Calculated properties

According to r²SCAN, the dimanganese silicate (1 1 0) surface (space group I-42d) has an ionization potential of 5.77 eV.

According to r²SCAN, BNiPd (space group Pmn2_1) has a volume of 11.1 A^3/atom.

According to r²SCAN+rVV10, ruthenium tetraoxide (space group C2/c) has a ρ_calc of 3.82 g cm⁻³ and an energy of cohesion of 4.30 eV/atom. Experiment gives RuO4 (C2/c) a density of 3.29 g/cm³ (monoclinic, relative density).

According to r²SCAN+rVV10, CeNb2Sb4 (space group Pbcm) has an enthalpy of formation of -0.52 eV/atom.

According to r²SCAN, B2Co3Ta (space group P6_3/mmc) has a bulk modulus B0 of 297 GPa.

At the r²SCAN level, Ga2O5Ta (space group P2_1/c) shows an enthalpy of formation of -2.41 eV/atom.

According to r²SCAN, CrNiSi2 (space group R3) has a theoretical electronic band gap of 0.00 eV.

At the r²SCAN level, Co2Hf2Pd13Ti3 (space group P4/mmm) shows a ρ_calc of 11.26 g cm⁻³, an energy above the lowest-energy combination of other phases of 24 meV atom⁻¹, an energy of cohesion of 5.14 eV/atom and an electronic DOS g(EF) of 0.20 per eV per atom.

According to HSEsol, AgAsBa (space group P6_3/mmc) has an enthalpy of formation of -0.93 eV/atom.

According to r²SCAN, MgFeGa (space group Cmcm) has a largest local moment of 2.53 μB, a magnetization of 0.00 T, a magnitude of the spin polarisation of the Fermi-level density of states of 0.00 % and a ferromagnetic stabilization energy relative to the lowest competing magnetic order of -37 meV per magnetic atom.

At the r²SCAN+U+rVV10 level, CuRh2O6 (space group Pnnm) shows a largest local moment of 0.88 μB, a magnetization of 0.00 T and a ferromagnetic stabilization energy relative to the lowest competing magnetic order of -17 meV per magnetic atom.

According to r²SCAN, Cu6PdPt3 (space group P2_1/m) has a ρ_calc of 13.63 g cm⁻³, an energy above the lowest-energy combination of other phases of 18 meV atom⁻¹, an energy of cohesion of 4.59 eV/atom and an electronic DOS g(EF) of 0.43 per eV per atom.

At the r²SCAN level, Y3FeAl3Si2 (space group P-62m) shows a ρ_calc of 4.44 g cm⁻³, an energy above the lowest-energy combination of other phases of 6 meV atom⁻¹, an energy of cohesion of 4.78 eV/atom and an electronic DOS g(EF) of 0.17 per eV per atom.

According to r²SCAN, the IrMn7 (3 3 1) surface (space group Fm-3m) has a surface energy γ of 1.95 J/m^2.

At the r²SCAN level, Mn2ZnSi3 (space group Amm2) shows a shear modulus μ of 153 GPa and a modulus of elasticity in tension of 367 GPa.

At the r²SCAN level, BaPt5Sr3 (space group Amm2) shows a magnetic moment of 0.00 μB/atom.